Simulation summary

Calculations on Nd₃CuAl₅ (space group P-3m1) with r2SCAN (remark: 4f moments left out) yield a total magnetic moment per atom of 0.0 μB/atom.
Calculations on ZrIr₂ (space group I4₁/amd) with r2SCAN yield a total magnetic moment per atom of 0.0 μB/atom.
Calculations on Cu₄HfTe₄ (space group P-43m) with r2SCAN+rVV10 yield a total magnetic moment per atom of 0.0 μB/atom.
Calculations on K2NiF4-type K₂MgF₄ with r2SCAN yield a total magnetic moment per atom of 0.0 μB/atom.
With r2SCAN, we obtain for LaIrP (space group P2₁3) a total magnetic moment per atom of 0.0 μB/atom.
Calculations on Ca₂CuSi (space group Amm2) with r2SCAN yield a total magnetic moment per atom of 0.0 μB/atom.
With r2SCAN+rVV10, we obtain for CsZr2Ga2Te2 (space group I4/mmm) a total magnetic moment per atom of 0.0 μB/atom.
Calculations on Zr₅Al₂Si (space group Cmcm) with r2SCAN yield a total magnetic moment per atom of 0.0 μB/atom.
Calculations on Pt₂Ag (space group Fd-3m) with PBE yield a total magnetic moment per atom of 0.0 μB/atom.
Calculations on TbIrSi3 (space group I4mm) with r2SCAN (remark: 4f moments left out) yield a total magnetic moment per atom of 0.0 μB/atom.
Calculations on K2Au2ZrTe4 (space group C222) with r2SCAN+rVV10 yield a total magnetic moment per atom of 0.0 μB/atom.
With r2SCAN, we obtain for AuCu3-type ScGa₃ a total magnetic moment per atom of 0.0 μB/atom.